formula	case	theory	remark	result
a 3-atom Nb cluster on bare RuO2(110)	lowest form found, including any reaction with the surface	DFT (PBEsol)	the same calculation in r2SCAN+rVV10 missed its lab check; it reacts with the surface, and a lower structure may well be missing; the program warned about an electronic state; the slab's magnetism may be an artefact	per-atom atomization energy of the supported cluster, to free atoms and the bare surface 10.04 eV
diamond (carbon)	beryllium at a substitutional site paired with tin at a substitutional site, charge +1, spin 1/2, about Cs symmetry, nucleus: Be with 6 C at 1.67 to 1.85 Å and 1 Sn at 2.08 Å, part of the defect, 3.55 Å from the atom with the most spin	r²SCAN on HSE06 geometries	-	isotropic ⁹Be HFCC a_iso 1.20 MHz; axial hyperfine constant (A∥ − a_iso)/2 of the ⁹Be nucleus -0.82 MHz; e²qQ/h (⁹Be) 1.19 MHz; Voronoi atomic spin population ρ 0.019 electrons